## [Pb(HO$_{2}$)(OH)(H$_{2}$O)$_{2}$] dissolved in water, distorted seesaw, singlet, ligand bound by 1 O, protonated at O; ligand, in any protonation state: peroxide
B3LYP-D4/C-PCM with no outer waters results
bond length from Pb to the ligand's O: 2.328 Å
bond length from Pb to hydroxide: 2.278 Å
shortest bond length from Pb to water: 2.648 Å
longest bond length from Pb to water: 2.702 Å